Computed values

wurtzite aluminum arsenide (space group P6<sub>3</sub>mc, no. 186) by r²SCAN with spin-orbit coupling => split-off energy of the valence edge in r2SCAN 0.299 eV, spin splitting at the valence edge in r2SCAN 0.000 meV, linear coefficient of the valence edge's spin splitting in r2SCAN 0.00 eV Å, share of Rashba's pattern in the valence edge's spins in r2SCAN 0.00 %, spin splitting at the conduction edge in r2SCAN 0.000 meV
Zn<sub>4</sub>GaAlAs<sub>2</sub>Se<sub>4</sub> (space group C2, no. 5) by r²SCAN with spin-orbit coupling => split-off energy of the valence edge in r2SCAN 0.334 eV, spin splitting at the valence edge in r2SCAN 0.000 meV, linear coefficient of the valence edge's spin splitting in r2SCAN 0.07 eV Å, share of Rashba's pattern in the valence edge's spins in r2SCAN 48 %, share of the valence edge's spins on one axis in r2SCAN 100 %